Computed values

Compound; Space group; System; Method; Remark; Result; expt.
MgCu2Sr2O2Se2; I4/mmm; -; MACE-MPA-0 (machine-learned potential); -; atomic volume 17.1 A^3/atom; -
ordered In0.25Ga0.25Al0.5N; I-42m; -2.4% (001) biaxial strain; DFT (r2SCAN); -; "unit cell dimension a 4.455 Å; length of lattice vector c 9.309 Å; crystallographic density Dx 5.293 g cm⁻³; average distance from each atom to its closest neighbor 1.928 Å; smallest first-neighbour distance of aluminum 1.894 Å; longest Al–neighbour distance in the first coordination sphere 1.894 Å"; -
Ca2PI; R-3m; -; DFT-PBEsol; -; "polycrystalline shear modulus in the Voigt-Reuss-Hill approximation 23.26 GPa; VRH Young's modulus 57.66 GPa; elastic stiffness coefficient c11 76.54 GPa; elastic stiffness coefficient c12 21.38 GPa; elastic stiffness coefficient c13 20.45 GPa"; -
AlCd2NaSe3S; Cm; -; hybrid DFT (HSE06); -; calculated direct gap Eg,dir 2.513 eV; -
Mg2Si2PAs3; C2; -; hybrid DFT (HSE06); -; electron effective mass m* 0.33 m_e; -
HfBaAs2O8; C2/m; pressure: 8 GPa; DFT (r2SCAN); doubtful: two programs disagree under PBEsol; smallest first-neighbour distance of oxygen 1.650 Å; -
geikielite (MgTiO3); R-3; -; DFT (r2SCAN); -; static dielectric constant κ 17.9; static permittivity = 16
RbK3Na4S4; I4mm; -; DFT-PBEsol; -; atomic volume 25.8 A^3/atom; -